derived from G0W0 from r²SCAN gives α-GeTe [R3m, #160] (start: r²SCAN) a computed mismatch between the G0W0 gap and 0.8 eV of 0.00 eV.